Computed values

Task: estimate the DFT (LDA) result for CoNi3Ti4 (P-1) (P-1 ordered phase, 50% dissimilar pairs) (remark: doubtful: it includes the strain energy of another functional's geometry).
Answer: energy relative to the Cm order with 50% unlike pairs -2.649 meV/atom

Q: What does DFT (LDA) give for ordered SnSe0.25S0.75 (Pm) (remark: doubtful: it includes the strain energy of another functional's geometry)?
A: The energy relative to the Cm order with 50% unlike pairs is -2.679 meV/atom.